Simulation summary

When an O atom (bonded to 3 In and 1 Zn at 2.04 to 2.20 Å) in amorphous InGaZnO4 (defect-free quenched configuration #3) is calculated with HSE06 on r²SCAN geometries (remark: such values missed their lab check; a learned potential made the glass), the NQCC C_Q for ¹⁷O is 1.85 MHz.